DFT results

## cuprous chromite (CuCrO2) in C2/m, biaxial ε_∥ = +0.5%, (001) plane
mBJ results
remark: doubtful: the k-points may have missed a band edge, or a crossing of bands
electron effective mass: 2.36 m_e

## AsNbO4 in Cmmm, constrained to the SbNbO4 lattice
LDA results
electron effective mass: 0.42 m_e

## Hf2TiSiO8 in Cmm2
LDA results
electron effective mass: 1.33 m_e

## ordered WSe1.25Te0.75 in P3m1, -2.25% strain along [1-100], no Poisson relaxation
PBE+D3(BJ) results
remark: doubtful: the gap is so narrow that the bands may be inverted
electron effective mass: 0.52 m_e

## TiWO5 in I4mm, constrained to the SnWO5 lattice
PBE results
remark: doubtful
electron effective mass: 0.41 m_e

## ordered W0.5Mo0.5Se1.5Te0.5 in P3m1, ε_[11-20] = -2.25%, uniaxial
GLLB-SC results
remark: doubtful
electron effective mass: 0.53 m_e

## Ba2ScTaO6 in Pmm2, -3% biaxial (010) strain at constant perpendicular cell length
LAK results
electron effective mass: 0.46 m_e

## RbCaBr2I in Pmma
PBE results
electron effective mass: 0.35 m_e

## GeSc2S2Te2 in R3m
vdW-DF-cx results
electron effective mass: 0.51 m_e

## magnesium germanium phosphide (MgGeP2) in Pna2_1
PBE results
electron effective mass: 0.45 m_e

## ordered Zn0.5Cd0.5Se0.25Te0.75 in C2
PBEsol results
electron effective mass: 0.07 m_e

## ordered In0.5Al0.5BN2 in Pm, biaxial ε_∥ = +1%, (010) plane
r2SCAN results
electron effective mass: 0.35 m_e

## ordered MgSn0.25Ge0.25Si0.5O3 in P1
LDA results
electron effective mass: 0.47 m_e

## cassiterite (tin dioxide), applied [100]–[001] shear of +3.38%
PBEsol results
electron effective mass: 0.18 m_e
expt.: unstrained SnO2 (P42/mnm): electron mass = 0.3 m_e (density-of-states)

## YInGa2O6 in P-3m1
LAK results
electron effective mass: 0.33 m_e

## In2SeS, sheet
WC results
electron effective mass: 0.21 m_e